Calculated properties

Y3CuSnS7 (P63) was studied in PET-MAD-S 1.6 (machine-learned potential) (remark: without LO-TO splitting), where its highest zone-center phonon frequency equals 384 cm⁻¹.
MgB2GeN4 (I-42m) (-1.2% uniaxial strain along [100]) was studied in PBEsol (remark: without LO-TO splitting), where its highest zone-center phonon frequency equals 925 cm⁻¹.
TaWMo4 (P-3m1) was studied in PBEsol (remark: without LO-TO splitting), where its highest zone-center phonon frequency equals 239 cm⁻¹.
RhHfP (F$\bar{4}$3m, #216) was studied in r2SCAN (remark: without LO-TO splitting), where its highest zone-center phonon frequency equals 251 cm⁻¹.
Ge5Si3 (Cm) (-2% biaxial strain in the (010) plane) was studied in PBEsol (remark: without LO-TO splitting), where its highest zone-center phonon frequency equals 419 cm⁻¹.
InVO$_{3}$ (R$\bar{3}$, #148) was studied in HSE06 (remark: without LO-TO splitting), where its highest zone-center phonon frequency equals 663 cm⁻¹.
V$_{2}$K$_{2}$Br$_{5}$Cl (Amm2, #38) (on the lattice of Rb2V2Br5Cl) was studied in r2SCAN (remark: without LO-TO splitting), where its highest zone-center phonon frequency equals 293 cm⁻¹.
Hf$_{3}$GeSn$_{2}$ (P3m1, #156) was studied in r2SCAN (remark: without LO-TO splitting), where its highest zone-center phonon frequency equals 216 cm⁻¹.
Nb$_{5}$Hf$_{2}$ (R$\bar{3}$m, #166) was studied in MACE-MPA-0 (machine-learned potential) (remark: without LO-TO splitting), where its highest zone-center phonon frequency equals 171 cm⁻¹.
Within HSE06, W$_{6}$TaTi (Amm2, #38) (remark: without LO-TO splitting) is found to have a highest zone-center phonon frequency of 312 cm⁻¹.
Within r2SCAN, CaMnCr4Se8 (F-43m) (remark: without LO-TO splitting) is found to have a highest zone-center phonon frequency of 285 cm⁻¹.
BeZn2O3 (Imm2) was studied in r2SCAN (remark: without LO-TO splitting), where its highest zone-center phonon frequency equals 748 cm⁻¹.
Within r2SCAN, Mg$_{2}$OS (Pmmn, #59) (at 4 GPa) (remark: without LO-TO splitting) is found to have a highest zone-center phonon frequency of 651 cm⁻¹.
Within optB88-vdW, Nb (Fddd, #70) (at 9 GPa) (remark: without LO-TO splitting) is found to have a highest zone-center phonon frequency of 245 cm⁻¹.
Within r2SCAN+D3(BJ), AlCuCOCl$_{4}$ (P$\bar{1}$, #2) (-1% uniaxial strain along [100]) (remark: without LO-TO splitting) is found to have a highest zone-center phonon frequency of 2167 cm⁻¹.
SiBr$_{3}$ (R$\bar{3}$, #148) (at 4 GPa) was studied in HSE06+D3 (remark: without LO-TO splitting), where its highest zone-center phonon frequency equals 590 cm⁻¹.
Within r2SCAN, B2 KH (remark: without LO-TO splitting) is found to have a highest zone-center phonon frequency of 432 cm⁻¹.
MgYAu4 (F-43m) was studied in PBEsol (remark: without LO-TO splitting), where its highest zone-center phonon frequency equals 226 cm⁻¹.
Within r2SCAN, AlTi$_{2}$NbB (P4/mmm, #123) (remark: without LO-TO splitting) is found to have a highest zone-center phonon frequency of 728 cm⁻¹.
CuNdP$_{2}$ (I$\bar{4}$m2, #119) was studied in PET-OMat-S (machine-learned potential) (remark: without LO-TO splitting), where its highest zone-center phonon frequency equals 393 cm⁻¹.
Ga$_{2}$Pt$_{3}$Sr (P6/mmm, #191) was studied in PET-MAD-S 1.6 (machine-learned potential) (remark: without LO-TO splitting), where its highest zone-center phonon frequency equals 238 cm⁻¹.
Within PBEsol, Zn$_{2}$Li$_{2}$AsP (Cm, #8) (remark: without LO-TO splitting) is found to have a highest zone-center phonon frequency of 337 cm⁻¹.
Within PET-MAD-S 1.6 (machine-learned potential), GaAl$_{2}$Sc$_{3}$N$_{6}$ (P3m1, #156) (remark: without LO-TO splitting) is found to have a highest zone-center phonon frequency of 799 cm⁻¹.
ZnNbF6 (P312) (at 20 GPa) was studied in SevenNet-l3i5 (machine-learned potential) (remark: without LO-TO splitting), where its highest zone-center phonon frequency equals 660 cm⁻¹.